DFT results

Crystal; Space group; Theory; Remark; Result; observed
orthorhombic TiCoB; Cmcm; DFT (PBEsol); -; bulk elastic modulus 220 GPa; -
orthorhombic Sc₃Sb₂Te; Immm; Eliashberg theory (on r2SCAN's linear response, with PBEsol's spin-orbit correction); -; superconducting thermodynamic critical field Bc at T = 0 K 0 mT; -
nickelskutterudite (NiAs₃); -; r2SCAN meta-GGA; -; "D_calc 6.50 g/cc; E_compound − E_competing phases 18 meV per atom; E_coh per atom 3.51 eV atom⁻¹; density of states at the Fermi energy 0.59 per eV per atom"; density = 6.43 g/cm³ (skutterudite)
Ti2TaN3; P63/mmc; r2SCAN meta-GGA; -; "spectral width of the hyperbolic region 0.00 eV; metric chroma (C*) 22; lightness index L* 83; a* value 0.00; b* color value (+ yellow, − blue) 22; minimum plasma energy over polarizations 2.25 eV"; -
tetragonal MnPtO₄(310); I4₁md; r2SCAN meta-GGA; may be polar; surface energy γ 1.56 J/m^2; -
Ir4Sb9As3; R3; r2SCAN+rVV10; -; ΔHf -0.38 eV atom⁻¹; -
orthorhombic InSbS; Pbam; r2SCAN+rVV10; -; magnetic moment per atom 0.00 μ_B/atom; -
TiWC2; P63/mmc; G0W0@r2SCAN; -; "G0W0 quasiparticle lifetime of electrons 2 eV above the Fermi level 11.0 fs; inelastic mean free path (IMFP) of 2 eV electrons from G₀W₀ 3.7 nm; inelastic mean free path (IMFP) of 5 eV electrons from G₀W₀ 0.9 nm; G0W0 quasiparticle lifetime of holes 2 eV below the Fermi level 14.3 fs; hot-hole inelastic mean free path λh at 2 eV from one-shot GW 8.0 nm"; -
rhombohedral Na₂LiTaNb₂O₆; R3m; r2SCAN meta-GGA; -; "D_calc 6.68 g/cc; E_compound − E_competing phases 38 meV per atom; E_coh per atom 5.94 eV atom⁻¹"; -
cubic La₃Cu₃Bi₂Sb₂(301); I2₁3; r2SCAN meta-GGA; may be polar; surface energy γ 1.01 J/m^2; -
hexagonal DyCuIn; P6̄2m; r2SCAN meta-GGA; -; e-ph-limited resistivity at 300 K, minimised over current direction 14.77 μΩ-cm; -
ScSbO4; Cmmm; r2SCAN, quasi-harmonic to first order; -; "average Grüneisen parameter at 300 K (r2SCAN) 0.88; (∂P/∂T)_V at 300 K (r2SCAN) 2.24 MPa/K; αa (300 K, r2SCAN) 6.2 10⁻⁶/K; axial thermal expansivity along b at T = 300 K from r²SCAN 0.5 10⁻⁶/K; αc (300 K, r²SCAN) 5.7 10⁻⁶/K"; -
rhombohedral Sc₃InO₆; R3; r2SCAN meta-GGA; -; "shear modulus μ 82 GPa; tensile modulus 214 GPa"; -
tetragonal SrTe₃O₈; P4₂/m; r2SCAN meta-GGA; -; "high-frequency dielectric constant 4.69; lowest Γ-point optical vibrational wavenumber 41 cm-1; highest Γ-point phonon frequency including LO–TO splitting 738 cm-1"; -
CdSc2O4; Fd-3m; r2SCAN meta-GGA; -; "D_calc 4.86 g/cc; E_compound − E_competing phases 2 meV per atom; E_coh per atom 6.04 eV atom⁻¹"; -
orthorhombic La₂GaSbO₇; Imma; HSE06 hybrid DFT; -; "theoretical smallest direct gap 3.94 eV; theoretical Eg^SOC 3.94 eV"; -